DFT results

gamma-brass Ag9In4 / r2SCAN / ε′(633 nm) -24 / dielectric loss factor ε″ at 633 nm wavelength 19
La6As5F (C2/m) / r2SCAN+rVV10 / ε′(633 nm) 9.1 / dielectric loss factor ε″ at 633 nm wavelength 5.1
NbFe4P2 (P4_2/mnm) / r2SCAN / ε′(633 nm) 3.1 / dielectric loss factor ε″ at 633 nm wavelength 23
ScNi6Ge4 (P-6m2) / r2SCAN / ε′(633 nm) 1.2 / dielectric loss factor ε″ at 633 nm wavelength 22